Within rev-vdW-DF2, splitting of chemisorbed NiCl2 into adsorbed NiCl and a chlorine adatom on Al-terminated Ni2Al3(10-11) (remark: it probably has a faster way to split) is found to have a Ni-Cl distance in the transition state (breaking bond) of 2.96 Å, a magnitude of the transition state's imaginary frequency (rigid slab) of 67 cm-1, a net Bader charge on the adsorbate in the transition state of -2.99 e and a zero-point correction to the forward barrier of -0.01 eV. NiCl2(ads) → NiCl(ads) + Cl(ads) on Ni-terminated δ-Ni2Si(100) (axes b < a < c), I-precovered at 5.7 nm⁻² (in-plane cell area 1.05 nm²) was studied in rev-vdW-DF2 (remark: the barrier may be too low, as DFT didn't follow the whole path), where its Ni-Cl distance in the transition state (breaking bond) equals 3.37 Å, its magnitude of the transition state's imaginary frequency (rigid slab) equals 50 cm-1, its net Bader charge on the adsorbate in the transition state equals -0.95 e and its zero-point correction to the forward barrier equals 0.00 eV.